Compound & Symmetry & Case & Theory & Mean isomer shift against CaSnO3 or SnO2 [mm/s] \\
\hline
Ba4TiSn3Si12O36 & P312 & 119Sn Mössbauer spectrum & DFT (r2SCAN) & -0.19 \\
Y4ZnSn3 & Pmm2, no. 25 & tin-119 Mössbauer spectra & DFT (r2SCAN) & 1.84 \\
NiPd2Sn4 & C2/m, no. 12 & tin-119 Mössbauer spectra & DFT (r2SCAN) & 2.11 \\
La3Rh2Pd2Sn4 & Immm, no. 71 & tin-119 Mössbauer spectra & DFT (r2SCAN) & 1.74 \\